{"compound": "hydroxylated α-cristobalite SiO2(101) (single silanols, 4.9 OH/nm²)", "system": "band of the rock of CH3 bonded to N (the 2nd highest in wavenumber of 4 such; one mode per cell) at the reacting site after the step O-H* + SiMe2(NMe2)2 → O-SiMe2(NMe2)* + HNMe2, in-plane cell area of 1.6 nm²", "method": "DFT-PBEsol", "remark": "not checked against measurements; the product may have lower forms; rough, from few k-points", "infrared band strength per cell, summed over the two in-plane axes [km/mol]": 18}
{"compound": "Si(100)-(2×1) with 0.5 ML OH and 0.5 ML H (one of each on every dimer, OH all on one side of the row)", "system": "band of the O-H stretch of OH bonded to Si (one mode per cell) at the reacting site before the step O-H* + SiMe3(NMe2) → O-SiMe3* + HNMe2, in-plane cell area of 1.2 nm²", "method": "DFT-PBEsol", "remark": "not checked against measurements", "I_IR per cell (E ⊥ surface) [km/mol]": 17}